At the HSE06 level, an YbB12(001) slab (Fm-3m) (3.7 Å film) (remark: doubtful: it includes the strain energy of another functional's geometry) shows a surface energy of 4.02 J/m2.

According to r2SCAN, Mg6Y6Rh2Ag2ZnAu (P-6) has a volume of 22.3 Å³/atom.

According to r2SCAN+SOC, RuAuZn2 (P4/mmm) has a density of states within about 0.4 eV of the Fermi level of 0.386 states/eV per atom.

According to LDA, a bismuth-on-tellurium substitution (Bi_Te) in a sheet of MoSeTe (1 in 12) (remark: doubtful) has a work function of 5.02 eV.

According to r2SCAN, alpha-FeSi2 has a lattice constant a of 2.680 Å and a lattice constant c of 5.106 Å. When FeSi2 (P4/mmm) is measured, a = 2.684, c = 5.128 Å (tetragonal).

According to LAK, a neutral carbon vacancy (V_C) in Ga3SiCN3 (Pm) (32-atom cell) has a net spin moment of the cell of 2 μB and a largest spin moment on one atom of 0.216 μB.

At the MS0 level, a neutral B vacancy (site 3 of 4) in B3P2As (Pmm2) (24-atom cell, from the pure elements) shows a defect formation energy of 3.66 eV.

At the PET-MAD-S 1.6 (machine-learned potential) level, Y3AuAl3Ge2 (P-62m) shows a lowest optical phonon at the zone centre (negative if imaginary) of 73.97 cm⁻¹.

According to r2SCAN+SOC, the (010) surface of Sc5HfZn6 (Cmmm) (14.0 Å film) has a work function of 3.89 eV.

According to r2SCAN, a neutral arsenic vacancy (V_As) (site 5 of 5) in Al2Ga4PAs5 (Pm) (24-atom cell, from the pure elements) has a defect formation energy of 4.25 eV.

At the LDA level, the (010) surface of TiW2NbO8 (Cmm2) (3.4 Å film) (remark: doubtful: it includes the strain energy of another functional's geometry) shows a surface energy of 1.54 J/m2.

At the HSE06+D3(BJ) level, W3NbS2Se6 (Imm2) shows a density of states within about 0.4 eV of the Fermi level of 0.270 states/eV per atom.